Calculated properties

According to r2SCAN, sodium interstitial in amorphous MgAl2O4 (net charge +1, mean of the cells) (remark: not checked against measurements; a learned potential made the glass) has a barrier to diffuse 10 Å from its lowest-energy site of 2.48 eV.